DFT results

- polar orthorhombic (Pca21) HfO2 with Y on 6.25% of the cation sites and compensating vacancies on 1.56% of the O sites, (001) film at +1% biaxial strain, one quasi-random Hf30Y2O63 cell, single domain, axis 1 the long one and 3 along the polarization as counted from fluorite: DFT (r2SCAN) (remark: not checked against measurements) piezoelectric constant e33 -1.54 C/m2, piezoelectric constant e31 -2.29 C/m2, piezoelectric constant e32 -1.54 C/m2, piezoelectric constant e15 -0.43 C/m2, piezoelectric constant e24 0.49 C/m2